| Compound | System | Method | Remark | E$_{ads}$ − E$_{ads}$(clean surface), positive if weaker [eV] |
|---|---|---|---|---|
| CH$_{3}$CH$_{2}$O/Ru(0001) with 2.5 acac nm⁻² preadsorbed | 1.59 nm² cell, acac: acetylacetonate | optB88-vdW//rev-vdW-DF2 | the same calculation in rev-vdW-DF2 missed its lab check on clean surfaces; an adsorbed state may be short-lived; the clean surface's cell may differ in width | 0.19 |
| Mo(N(CH3)2)4 adsorbed on Mo(321) precovered with 10.8 NH per nm² | in-plane cell area 1.67 nm² | optB88-vdW//rev-vdW-DF2 | the same calculation in rev-vdW-DF2 missed its lab check on clean surfaces; an adsorbed state may be short-lived; it binds differently on the clean surface | 3.37 |
| HCO adsorbed on Ir(211) precovered with 1.6 acac per nm² | 1.82 nm² cell, acac: acetylacetonate | r2SCAN+rVV10//rev-vdW-DF2 | the same calculation in rev-vdW-DF2 missed its lab check on clean surfaces; the layer has a lower arrangement that the search missed; the search may have missed a lower arrangement of the layer; the clean surface's cell may differ in width | 0.05 |
| HCO/Rh(211) (methylcyclopentadienyl precoverage 1.7 nm⁻²) | in-plane cell area 1.78 nm² | RPBE//rev-vdW-DF2 | the same calculation in rev-vdW-DF2 missed its lab check on clean surfaces; the layer rearranges into a lower form than its reference; the clean surface's cell may differ in width | -0.36 |
| EtCp adsorbed on Ni/Si-terminated NiSi(111) precovered with 1.9 (EtCp) per nm² | in-plane cell area 1.54 nm² | optB88-vdW//rev-vdW-DF2 | the same calculation in rev-vdW-DF2 missed its lab check on clean surfaces; the clean surface's cell may differ in width | 0.04 |
| Co(Me-amd)2 adsorbed on Si-terminated CoSi2(111) precovered with 6.1 I per nm² | 1.49 nm² cell, Me-amd: N,N'-dimethylacetamidinate | RPBE//rev-vdW-DF2 | the same calculation in rev-vdW-DF2 missed its lab check on clean surfaces; an adsorbed state may be short-lived; the search may have missed a lower arrangement of the layer; it binds differently on the clean surface | 1.95 |